Li2CdSiS2Te2 (space group C2, #5), using the Li2ZnSiS2Te2 cell parameters by HSE06 hybrid DFT → calculated band gap 2.9 eV
Si2H2Cl4 (space group P21/c, #14) by HISS → electron effective mass 1.54 electron masses
SiAl2C (space group R-3m, #166) by MACE-MPA-0 (machine-learned potential) → lowest optical phonon at the zone centre (negative if imaginary) 25.14 cm⁻¹
UBiTe (space group P4/nmm, #129), (001) biaxial strain, ε_∥ = +3%, ε_⊥ = 0 by PET-OMat-S (machine-learned potential) → energy relative to the unstrained cell 21.64 meV/atom, mean in-plane stress, positive in tension 3.547 GPa
AuAlGeSe4 (space group I-4, #82) by mBEEF → volume 25 Å³ per atom
copper cadmium tin selenide (Cu2CdSnSe4) (space group Aem2, #39) by TASK → density of states within about 0.4 eV of the Fermi level 0.272 states/eV per atom
Ca2Co3Cd (space group R-3m, #166), ferromagnetic alignment by HISS → magnetic moment 0.8 μB per atom
Cd6S5Se (space group R3m) by PET-OMAD-S (machine-learned potential) (remark: without LO-TO splitting) → highest zone-center phonon 291 cm⁻¹
CH7P7O4 (space group Pc) by rVV10 (remark: doubtful) → hole mass (harmonic mean over directions) 1.188 m_e
MgScS2 (space group R-3m) by DFT-LDA → density of states within about 0.2 eV of the Fermi level 0.408 states/eV per atom, mean Fermi velocity 4.759 10⁵ m/s
KIn2TiCl6 (space group R3) by HSE12s → calculated band gap 0.0 eV
NiMoF6 (space group R-3, #148), +2.4% axial strain in the [0001] direction by MACE-MPA-0 (machine-learned potential) → energy relative to the unstrained cell 1.584 meV/atom, uniaxial stress, positive in tension 1.525 GPa